First-principles data

formula & functional & remark & k$_{edge}$ per path for hopping along the step foot (T = 25 °C) [s⁻¹] & k$_{edge}$ per path for hopping along the step foot (T = 100 °C) [s⁻¹] & k$_{edge}$ per path for hopping along the step foot (T = 250 °C) [s⁻¹] & k$_{edge}$ per path for hopping along the step foot (T = 400 °C) [s⁻¹] \\
\hline
single Zn atom adsorbed at the B step edge (triangular microfacet) of Al(111) & transition-state theory on PBEsol with r2SCAN+rVV10's prefactor & the same calculation in r2SCAN+rVV10 missed its lab check on barriers & 1.8e+07 & 1.9e+08 & 3e+09 & 1.3e+10 \\